| Compound | Space group | Functional | Shear modulus [GPa] | Modulus of elasticity [GPa] |
|---|---|---|---|---|
| double perovskite Ba₂O₆SbSc | - | r²SCAN | 100.6 | 248 |
| GaLaZn | P6₃mc | r²SCAN | 44 | 107 |